| formula | space group | method | mass that the first step gives off as Te [%] |
|---|---|---|---|
| CaYTe2 (calcium yttrium telluride) | P6_3/mmc | r2SCAN+rVV10 | 11.1 |